Simulation summary

Q: What does r²SCAN molecular dynamics give for a recoil event initiated on the oxygen sublattice of hafnium oxide (monoclinic baddeleyite, a < b < c, β = 99°, bonded to 4 Hf, 192-atom supercell at 0 K, recoil about 3° off a bond axis, pointing away from that neighbour, 43° from pointing at a bonded neighbour, 129° from the c axis, impact parameter 0.9 Å to the O atom 3.7 Å ahead, single trajectory at 35.7 eV recoil energy)?
A: The kinetic energy of the struck atom (at 2.71 fs) is 33.47 eV, the kinetic energy of the struck atom (at 3.81 fs) is 31.49 eV, the kinetic energy of the struck atom (at 5.49 fs) is 27.80 eV, the kinetic energy of the struck atom (at 8.5 fs) is 23.55 eV, the kinetic energy of the struck atom (at 12.46 fs) is 22.46 eV and the kinetic energy of the struck atom (at 18.64 fs) is 20.46 eV.

Q: What does ωB97M-V/SMD//B3LYP-D4 give for intermediate 3 for Si-Ge bond breaking by aqueous F⁻ in the SiGe model cluster Si(OH)F₂-GeH₃ (3 further explicit waters, etchant at 1 mol/L, associative path; at this point: with the bond broken and a new group on the center)?
A: The intrinsic atomic orbital charge on the central Si is 2.06 e and the intrinsic atomic orbital charge on the leaving Ge is -0.35 e.

Task: estimate the hybrid DFT (HSE06) result for N on O's site near the interface of amorphous HfO2 on amorphous InGaZn4O7 (6.5 Å into the amorphous InGaZn4O7 from interface 2, at a site bonded to 1 Ga + 1 In + 2 Zn) (remark: one site in one model; a metastable level; the glass itself may hold the carrier; includes a wider rearrangement of the stack; not converged with the cell's size; this method missed its lab check).
Answer: transition level above valence band of amorphous HfO2 (+1/0) 1.70 eV and transition level below conduction band of amorphous HfO2 (+1/0) 3.86 eV

Q: What does HSE06 ΔSCF on r²SCAN geometries give for an O atom (neighbours Ga at 1.88 Å (which has 3 O), In at 2.10 Å (5 O), In at 2.14 Å (5 O); 2.59 Å from the defect) at an O vacancy with one H 2.7 Å away (charge -1; as H on metal; the missing O was bonded to 3 In; the metals nearest to the vacant site are Ga at 1.6 Å, In at 2.1 Å, In at 2.1 Å, In at 2.2 Å and In at 3.9 Å) in amorphous mixed oxide of indium, gallium and zinc in the atomic proportions 10:1:1 (remark: not checked against measurements; a learned potential made the glass; it may ionize in a larger cell; metals trap two of the electrons, and in HSE06 such forms are almost never as stable as charge +1; without the cell's charged background, about 0.2 eV higher per unit of positive charge)?
A: The core-level O 1s binding-energy shift (relative to its element's mean in the defect-free film) is -0.42 eV.